Rb3BeCl5 in Fm-3m, cubic by HSE => calculated energy band gap 5.92 eV
KCu2NbS4 in Ama2, orthorhombic by GGA-PBE => atomic volume 24.5 Å^3/atom
CsLuF4 in Fd-3m, cubic by PBE0 => ΔEf -3.58 eV/atom
SrPa2O6 in I4/mmm, tetragonal by DD-r2SCANH with spin-orbit coupling => excess of the smallest direct bandgap over the fundamental bandgap at the DD-r2SCANH level 0.00 eV